First-principles data

Crystal  Symmetry  System  Method  Remark  Result
initially bare α-Al2O3(1-102), after adsorbing 0.8 HF per nm²  -  1.22 nm² cell  r2SCAN+rVV10  from a provisional projection  mean F-Al ICOHP (added F bonded to 1 Al) -6.89 eV; mean F-Al bond order ICOBI (added F bonded to 1 Al) 0.52
alpha-germanium selenide  -  Sc on the Ge site (ScGe), with the pure elements as reservoirs  rev-vdW-DF2 with HSE06 band edges  not checked against measurements  formation energy with Fermi level in mid gap -2.31 eV; most stable charge with Fermi level in mid gap 1 e
ordered PbZr0.5Ti0.5O3  R3m  Re on the Zr site (ReZr)  r2SCAN meta-GGA  -  distance from the Re atom to its nearest neighbour, O (charge -3) 2.07 Å; displacement of the Re atom from the lattice site (charge -3) 0.11 Å
amorphous In-Ga oxide (In:Ga = 3:1)  -  O atom (neighbours In at 2.06 Å (which has 6 O), In at 2.11 Å (6 O), In at 2.13 Å (6 O); 3.42 Å from the defect) at an O vacancy with one H 2.3 Å away (charge -1; as H on metal; the missing O was bonded to 3 In; the metals nearest to the vacant site are In at 1.3 Å, In at 2.0 Å, In at 2.5 Å, In at 3.7 Å and In at 3.8 Å)  r2SCAN meta-GGA  not checked against measurements; a learned potential made the glass; the structure isn't a minimum in HSE06; it may ionize in a larger cell; metals trap two of the electrons, and in HSE06 such forms are almost never as stable as charge +1; without the cell's charged background, about 0.2 eV higher per unit of positive charge; with the core hole its sign may differ  initial-state O 1s binding-energy shift (relative to its element's mean in the defect-free film) -0.63 eV; initial-state O 1s binding-energy shift (relative to the same atom without the defect) -0.41 eV
single Ag adatom at a triangular-microfacet step edge (B step) on the (111) face of Al  -  -  transition-state theory on RPBE with r2SCAN+rVV10's prefactor  the same calculation in r2SCAN+rVV10 missed its lab check on barriers; only a scale, as the barrier is under 3 kT  rate per path of descending the step by a hop (250 °C) 1.2e+11 s⁻¹; rate per path of descending the step by a hop (400 °C) 2.2e+11 s⁻¹
hydroxylated m-HfO2(-111) termination (per nm²: 2.3 terminal OH, 2.3 μ-OH, 2.3 H2O)  -  C atom (bonded to H and 2 C) of intact adsorbed acetylacetone (enol), coverage 0.76 per nm²  r2SCAN on r2SCAN+rVV10 geometries  at best metastable, as a reacted form is lower  Bader charge of C (ground state) 0.19 e; Bader charge of C (with the core hole, counting its charge) -1.26 e; adsorbate's gain of Bader electrons with the core hole (which overstates the charge transfer) 0.12
amorphous indium gallium zinc oxide with an atomic ratio of In:Ga:Zn = 3:2:1  -  O atom (bonded to 3 In and 1 Ga; 3.97 Å from the defect) at interstitial H (charge -1; as a hydroxyl; nearest metals In at 2.6 Å, Zn at 2.6 Å, In at 2.7 Å, Ga at 2.8 Å and Ga at 3.0 Å)  LAK on r2SCAN geometries  such values missed their lab check; a learned potential made the glass; it may ionize in a larger cell; metals trap two of the electrons, and in HSE06 such forms are almost never as stable as charge +1  quadrupole coupling C_Q of ¹⁷O 1.58 MHz
a-InGaZnO4 model prepared by cooling at 270 K/ps  -  Zn atom (bonded to 4 O; 3.78 Å from the defect) at an O vacancy with one H 4.0 Å away (charge +1; as H on metal; the missing O was bonded to 1 In and 2 Zn; the metals nearest to the vacant site are Zn at 1.8 Å, In at 2.2 Å, Zn at 2.3 Å, In at 2.8 Å and Ga at 3.1 Å)  r2SCAN meta-GGA  not checked against measurements; a learned potential made the glass; includes a lasting rearrangement of the glass; without the cell's charged background, about 0.2 eV higher per unit of positive charge; with the core hole its sign may differ  initial-state Zn 1s binding-energy shift (relative to its element's mean in the defect-free film) 0.26 eV; initial-state Zn 1s binding-energy shift (relative to the same atom without the defect) -0.23 eV
1T-HfS2  P-3m1  Au on Hf's site  r2SCAN+rVV10 with HSE06 band edges  a further charge may be stable  highest stable charge 1 e
W((CH3)3CN)2(N(CH3)2)2 adsorbed on Si-terminated tetragonal WSi2(112)  -  -  detailed balance with unit sticking on optB88-vdW//rev-vdW-DF2  the same calculation in rev-vdW-DF2 missed its lab check on binding energies  log10 of the desorption rate constant in s⁻¹ (200 °C) -10.3; log10 of the desorption rate constant in s⁻¹ (300 °C) -4.4; log10 of the desorption rate constant in s⁻¹ (400 °C) -0.4
GaN(10-10), with one NH2 on each top Ga and one H on each top N  -  etch step *Ga + *NH + HF(g) + H2O(g) → *Ga-F + *NH-H + H2O(g) (HF splitting its H-F bond over Ga and NH, with H2O as the proton's relay), 0.99 nm² cell  r2SCAN+rVV10  -  zero-point correction to the activation barrier (from the adsorbed state) 0.01 eV; zero-point correction to the transition-state energy (relative to the separated reactants) 0.18 eV; zero-point correction to the co-adsorption energy of both molecules before reaction 0.17 eV; zero-point correction to the reaction energy (from the separated reactants to the separated products) 0.11 eV
AlN (aluminum nitride)  -  Hf on the Al site adjacent to Li on the Al site (HfAl–LiAl), charge 0, spin 1/2, about C1 symmetry, nucleus: Li with 4 N at 1.92 to 2.26 Å, part of the defect, 2.26 Å from the atom with the most spin  r2SCAN on HSE06 geometries  -  isotropic ⁷Li hyperfine coupling a -6.61 MHz; axial ⁷Li hyperfine coupling b (A∥ = a + 2b) 3.26 MHz; quadrupole coupling eQVzz/h of ⁷Li -0.31 MHz; net spin on the atom (in its Voronoi cell) 0.029 electrons
the reaction Rh(cod)(Cp)* → Rh(cyclo[CCH2CH2CHCHCH2CH2CH])(Cp)* + H* on Rh(211) precovered with 7.9 NH per nm²  -  1.78 nm² cell, cod: 1,5-cyclooctadiene  optB88-vdW//rev-vdW-DF2  the same calculation in rev-vdW-DF2 missed its lab check on clean surfaces' barriers  activation barrier from the adsorbed reactant 1.45 eV; energy of the transition state relative to the gas-phase reactant 0.22 eV
a-InGaO (In:Ga = 1:5)  -  Ga atom (bonded to 4 O; 3.28 Å from the defect) at interstitial H (charge +1; as a hydroxyl; nearest metals Ga at 2.2 Å, Ga at 2.5 Å, In at 2.6 Å, Ga at 2.8 Å and Ga at 3.0 Å)  LAK on r2SCAN geometries  such values missed their lab check; a learned potential made the glass  quadrupole coupling C_Q of ⁷¹Ga -19.3 MHz
amorphous indium gallium zinc oxide with an atomic ratio of In:Ga:Zn = 4:2:3  -  O atom (bonded to 2 In and 1 Ga; 3.09 Å from the defect) at an O vacancy holding one H (charge -1; as H on metal; the missing O was bonded to 2 In and 1 Ga; nearest metals In at 1.8 Å, In at 1.8 Å, Ga at 2.1 Å, In at 3.1 Å and Ga at 3.2 Å)  LAK on r2SCAN geometries  such values missed their lab check; a learned potential made the glass; it may ionize in a larger cell; metals trap two of the electrons, and in HSE06 such forms are almost never as stable as charge +1  quadrupole coupling C_Q of ¹⁷O 4.86 MHz
oxygen vacancy near the HfO2/Ge(001) interface  -  1.1 Å into the amorphous HfO2 from interface 2, the lower (001) face of Ge against HfO2, at a site bonded to 1 Ge + 1 Hf  TASK  one site in one model; one charge is only metastable; includes a wider rearrangement of the stack; a nearby site is lower; a lower state of another sort isn't counted; not converged with the cell's size; the same calculation in HSE06 missed its lab check  transition level above valence band of Ge (0/-1) 2.08 eV; transition level above valence band of Ge (0/-2) 1.79 eV
hexagonal wurtzite Al0.67Sc0.33N(0001) slab between the Ti-terminated (111) surfaces of two TiN electrodes shorted together  -  8 cation planes thick, ordered alloy with zigzag chains of the rarer cation, rock-salt TiN strained to fit the film, abrupt single-domain model, with Pt in place of the metal of the electrode's first plane at its top interface, polarized away from the top interface  PBEsol with a finer k-mesh on r2SCAN+rVV10 geometries  the same calculation in HSE06 missed its lab check; the electrode is strained by up to 5.6%; an electrode reconstructed  electron barrier (interface that the polarization points away from) 1.42 eV; electron barrier (interface that the polarization points toward) 1.40 eV; hole barrier (interface that the polarization points away from) 1.41 eV; hole barrier (interface that the polarization points toward) 1.43 eV
Si2H6* → 2 SiH3* over I-covered, Si-terminated NbSi2(10-12) at an I density of 5.2 nm⁻²  -  1.53 nm² cell  harmonic transition-state theory on rev-vdW-DF2  this method missed its lab check on clean surfaces' barriers; the surface itself rearranges; an adsorbed state may be short-lived; the layer rearranges into a higher form than its reference, and a lower one may exist; no saddle, and the path may rise further  log10 of the forward rate constant in s⁻¹ (200 °C) -6.0; log10 of the forward rate constant in s⁻¹ (300 °C) -3.2; log10 of the forward rate constant in s⁻¹ (400 °C) -1.2
Si-N bond breaking by acid hydrolysis (H3O⁺ in water, Si3N4 cluster model Si(NH2)3-NH2)  -  no further explicit waters, etchant at 1 mol/L, associative path  PBE0-D3(BJ)/SMD//B3LYP-D4  this method missed its lab check; the change with temperature is unreliable; with so few waters the barrier may be far off; ωB97M-V's Si-N barriers are far below those from measured etch rates  log10 of the Eyring rate per bond in s⁻¹ (80 °C, 1 mol/L of etchant) 3.8; log10 of the Eyring rate per bond in s⁻¹ (160 °C, 1 mol/L of etchant) 5.1
amorphous indium gallium zinc oxide with an atomic ratio of In:Ga:Zn = 2:3:1  -  O atom (bonded to 2 In, 1 Ga and 1 Zn; 2.82 Å from the defect) at an O vacancy holding one H (charge +1; as H on metal; the missing O was bonded to 2 In and 2 Ga; nearest metals In at 2.1 Å, Ga at 2.2 Å, Ga at 2.4 Å, In at 2.5 Å and Zn at 2.9 Å)  HSE06 on r2SCAN geometries  such values missed their lab check; a learned potential made the glass  quadrupole coupling C_Q of ¹⁷O 2.90 MHz
vacuum-separated ZrO2 (010) slab containing 6 cation planes and constructed from the non-centrosymmetric orthorhombic structure (space group Pca2_1)  -  polar axis c, with 1 HF taken up on each face per 27 Å² cell  LDA on r2SCAN+rVV10 geometries  not checked against measurements; the bare film is only metastable  energy change from the bare film (per HF taken up, negative if favorable) -2.489 eV
one selenium atom on free-standing monolayer hexagonal BN with a six-atom pore (one missing hexagon)  -  -  RPBE-D3(0) on r2SCAN+rVV10 geometries  barely checked against measurements  binding energy (at its deepest site, against the free atom, positive if bound) 5.34 eV; energy relative to an adatom on the pristine sheet (at its deepest site) -4.93 eV
WO(NH2)2F2···NH3 precursor complex on the gas-phase protolysis pathway to WO(NH2)3F + HF  -  singlet  PW6B95-D3(BJ)//ωB97X-D3(BJ)  not checked against measurements  enthalpy at 298 K relative to the separated reactants -69.4 kJ/mol
SiH2ClN(CH3)2 + HCl → SiHCl2N(CH3)2 + H2 (gas-phase protonolysis)  -  -  ωB97M-V//ωB97X-D3(BJ)  this method missed its lab check on activation energies  activation enthalpy at 298 K (from separated reactants, singlet path) 127.0 kJ/mol